Computed values

Compound	Symmetry	Method	Result
ZrRu₄Al₃	P4/mmm, No. 123	r2SCAN	enthalpy of formation -0.73 eV atom⁻¹
lithium strontium orthophosphate	P6₁, No. 169	r2SCAN	electron eff. mass (ab plane) 0.57 m_0; electron m* (∥ c) 0.56 m_0